Formula  Theory  Remark  Reaction enthalpy at 298 K [kJ/mol]
the gas-phase reaction cyclo[CH2CH2CH2CHCH] → CpH + H2  RPBE//PBE0-D3(BJ)  not checked against measurements  79.2
the gas-phase ligand exchange WCl5 + SiH(CH3)3 → WHCl4 + SiCl(CH3)3  PBE0-D3(BJ)//ωB97X-D3(BJ)  not checked against measurements; strong spin-orbit coupling is left out  -29.6